Crystal  Symmetry  System  Theory  Remark  Result  experiment
HfTaS2Se2  P2/m  sheet, 2 layers  LDA  -  theoretical bandgap 0.00 eV  -
(10-10) hexagonal MnCuGa surface  #194  10.6 Å thick film  SevenNet-0 (machine-learned potential)  -  surface energy 1.28 J/m2  -
triclinic MgZn<sub>5</sub>Ge<sub>3</sub>O<sub>12</sub>  #1  -  PBEsol+D3(BJ)  doubtful  direction-averaged hole mass m<sub>h</sub> (harmonic mean) 4.553 m₀  -
monoclinic TiMo<sub>8</sub>  #12  -  r2SCAN+SOC  -  theoretical bandgap 0.00 eV  -
Nb<sub>3</sub>VTe<sub>8</sub>  -  antimony substitutional on tellurium (next to 2 Nb and 1 V) in a sheet, with 12.5% antimony  r²SCAN  not the ground state  N(E) within ~0.4 eV of E<sub>F</sub> 0.524 states/eV per atom; spin polarization near the Fermi level 19.10 %; total spin moment per cell 2.56 μ_B; highest spin magnetic moment among all atomic sites 1.959 μ_B  -
tetragonal BaMg<sub>2</sub>AgGa  #107  rubidium substitutional on barium, sublattice concentration 1/5  r²SCAN  -  energy of substitution 1.45 eV  -
orthorhombic Ca<sub>2</sub>Ir<sub>4</sub>InGe<sub>3</sub>  #21  platinum substitutional on iridium (site 1 of 3), sublattice concentration 1/12  HSE06  -  energy of substitution -0.21 eV  -
(100) tetragonal Ti<sub>2</sub>NbAl<sub>5</sub> surface  #139  3.9 Å thick film  r²SCAN  -  surface energy 1.89 J/m2  -
CsRbBr2F2  I4mm  (100) surface, 8.3 Å film  HISS  -  theoretical minimum direct band gap 3.715 eV  -
LuH<sub>2</sub>Br  -  neutral missing lutetium atom in a sheet, relative to the pure elements, supercell of 32 atoms  HSE06  doubtful: it includes the strain energy of another functional's geometry  energy of formation 6.81 eV  -
MoSSe  -  sheet  LDA  doubtful  VBM depth below vacuum 6.23 eV  -
orthorhombic Cd<sub>3</sub>ZnS<sub>4</sub>  #38  neutral antisite zinc on the cadmium sublattice (site 1 of 2), 32-atom supercell  HISS  -  theoretical largest spacing between adjacent energy levels near the Fermi level 2.716 eV; theoretical ε(lowest unoccupied) − ε(highest occupied) 2.716 eV  -
InGa3P4  Amm2  Cd substituting for In, 1 in 4  LDA  -  theoretical largest spacing between adjacent energy levels near the Fermi level 0.740 eV; theoretical ε(lowest unoccupied) − ε(highest occupied) 0.000 eV  -
tetragonal Ta<sub>4</sub>CoSi  #124  neutral missing tantalum atom, 24-atom supercell  PBEsol  -  N(E) within ~0.4 eV of E<sub>F</sub> 0.798 states/eV per atom  -
YScNb2O8  I-4  -  HSE06  -  median of the energy distribution of optical transitions 9.437 eV  -
monoclinic NiBF<sub>5</sub>  #15  oxygen substitutional on fluorine (site 1 of 3), sublattice concentration 1/20  r2SCAN+rVV10  not the ground state  total spin moment per cell 9 μ_B; highest spin magnetic moment among all atomic sites 1.823 μ_B  -
tetragonal MgCd<sub>2</sub>HgTe<sub>4</sub>  #82  phosphorus substitutional on tellurium, sublattice concentration 1/16  HSE06  doubtful: the cells may be in different spin or electronic states, so their differences needn't come from the stated change  theoretical largest spacing between adjacent energy levels near the Fermi level 1.476 eV  -
MgHfBi  P4/nmm  (100) surface, 8.7 Å film  PET-OMat-S (machine-learned potential)  -  surface energy 1.00 J/m2  -
(100) triclinic BaCu<sub>8</sub>P<sub>4</sub> surface  #2  10.1 Å thick film  PET-OMat-S (machine-learned potential)  -  surface energy 0.92 J/m2  -
ZrTi3O8  P-4m2  neutral Ti vacancy (site 1 of 2), 48-atom cell  DSH  doubtful  theoretical largest spacing between adjacent energy levels near the Fermi level 1.450 eV  -
monoclinic Pt<sub>3</sub>PdTe<sub>8</sub>  #12  -  r²SCAN  -  lattice constant a 10.82 angstrom; b-axis lattice constant 8.108 angstrom; lattice constant c 8.868 angstrom  -
wurtzite ZnTe  -  mercury substitutional on zinc, sublattice concentration 1/18  r²SCAN  -  energy of substitution 0.83 eV  -
1T-SnSe2  P-3m1  Si substituting for Se, 1 in 18  PBE0  -  theoretical largest spacing between adjacent energy levels near the Fermi level 1.182 eV; theoretical ε(lowest unoccupied) − ε(highest occupied) 1.182 eV  undoped SnSe2 (P-3m1): band gap = 1.02 eV
tetragonal RuCo<sub>2</sub>Cu  #123  neutral antisite cobalt on the ruthenium sublattice, 32-atom supercell  r²SCAN  -  N(E) within ~0.4 eV of E<sub>F</sub> 0.585 states/eV per atom; spin polarization near the Fermi level -33.23 %; total spin moment per cell 45.8 μ_B; highest spin magnetic moment among all atomic sites 2.063 μ_B  -